wurtzite gallium(III) nitride, Li at the Ga position (Li$_{Ga}$), charge 0, spin 1, about Cs symmetry, nucleus: Ga with 4 N at 1.92 to 1.96 Å, 1.96 Å from the atom with the most spin, mean of 3 alike | r2SCAN on HSE06 geometries (remark: the isotropic part lacks core polarization; in a test radical the isotropic part was over 25% off the all-electron value) | isotropic ⁶⁹Ga hyperfine coupling a -46.8 MHz | axial ⁶⁹Ga hyperfine coupling b (A∥ = a + 2b) 0.77 MHz